Calculated properties

| crystal | case | theory | d(Ge–N) at the TS (bond formed) [angstrom] | d(H–Ga) at the TS (bond formed) [angstrom] | TS bond length of the Ge–H bond that is cleaved [angstrom] | lower bound on the magnitude of the imaginary frequency at the transition state [1/cm] |
|---|---|---|---|---|---|---|
| GaN(101̄0) clean surface | reaction GeH4(g) → GeH3* + H* (dissociative adsorption; GeH3 goes to the N atom and H to the Ga atom) at two top atoms that face each other across a trough (bare Ga and bare N), cell cross-section 1.32 nm² parallel to the surface | r²SCAN+rVV10 | 2.25 | 1.72 | 1.75 | 188 |